Calculated properties

| compound | space group | case | method | remark | result |
|---|---|---|---|---|---|
| tetragonal Ti2VCN2 | I4mm | - | GGA-PBEsol | - | average volume per atom 9 Å³ per atom |
| Al2BAs3 | I-4m2 | -1.5% biaxial strain in the (110) plane | WC | - | calculated minimum direct band gap 0.710 eV |
| tetragonal RhNiAg2 | P4/mmm | - | MACE-MPA-0 (machine-learned potential) | - | single-crystal elastic constant C44 74.71 GPa; VRH Poisson's ratio 0.329; longitudinal wave velocity of the polycrystalline aggregate 4.236 km/s; shear sound speed (polycrystalline) 2.138 km/s; elastic Debye temperature θD 288.1 K |
| rhombohedral Ta2Mo3 | R-3m | - | r²SCAN | without LO-TO splitting | highest-frequency Γ mode without LO–TO splitting 244 cm-1 |
| half-Heusler LiInSn | F-43m | - | r²SCAN | - | density of states within about 0.2 eV of the Fermi energy 0.028 states/eV per atom |
| tetragonal NiRu | P4/mmm | - | PET-OMAD-S (machine-learned potential) | without LO-TO splitting | highest-frequency Γ mode without LO–TO splitting 251 cm-1 |
| B2 RuGa | Pm-3m | +2% (110) biaxial strain, out-of-plane dimension fixed | DFT-LDA | - | lowest zone-centre optic mode frequency (negative when imaginary) 188.8 cm-1 |
| hexagonal ZnS | - | +3% (0001) biaxial strain, out-of-plane dimension fixed | PET-OMat-S (machine-learned potential) | - | strain energy Es 17.74 meV atom⁻¹; mean in-plane normal stress in the tension-positive convention 4.306 GPa |